DFT results

r2SCAN+rVV10 gives the band of the torsion of OH bonded to Si (one mode per cell) at the reacting site after the step O-HfBr3* + NH3 → O-HfBr2(NH2)* + HBr (earlier: HfBr4 binds at O-H and loses Br as HBr) on hydroxylated α-cristobalite SiO2(101) (single silanols, 4.9 OH/nm²) (A_cell = 1.6 nm²) (remark: not checked against measurements; the product may have lower forms) a per-cell infrared absorption intensity for light polarized normal to the surface of 0.0 km/mol.